Computed values

When Zn3BeS4 in R3m is calculated with r²SCAN, of the electrons alone, at long wavelengths, the Δn is 0.015 and the optical refractive index is 2.302.
When Mo2InLiO8 in C2/c is calculated with r2SCAN, the κL along a at 300 K (BTE, r2SCAN) is 3.45 W/mK, the b-axis κl at T = 300 K obtained by solving the BTE with the r²SCAN functional is 3.03 W/mK, the lattice thermal conductivity along the c axis at 300 K (BTE, r2SCAN) is 4.50 W/mK, the r2SCAN BTE mean free path Λ50 at 50% thermal conductivity accumulation at 300 K is 17.5 nm, the average lattice thermal conductivity κL at 300 K without isotope scattering (Boltzmann transport equation, r2SCAN) is 3.69 W/mK and the four-phonon scattering fraction for heat-carrying modes at 300 K from the Boltzmann transport equation with r2SCAN is 6.5 %.